Computed values

When an O atom (bonded to 2 In, 1 Ga and 1 Zn; 2.49 Å from the defect) at an O vacancy holding two H (charge 0; as two H on metals; the missing O was bonded to 2 In, 1 Ga and 1 Zn; nearest metals Ga at 2.1 Å, In at 2.2 Å, Zn at 2.3 Å, In at 2.5 Å and Zn at 3.2 Å) in amorphous-phase InGaZnO4 is calculated with HSE06 on r²SCAN geometries (remark: such values missed their lab check; a learned potential made the glass), the quadrupole coupling C_Q of ¹⁷O is -2.64 MHz.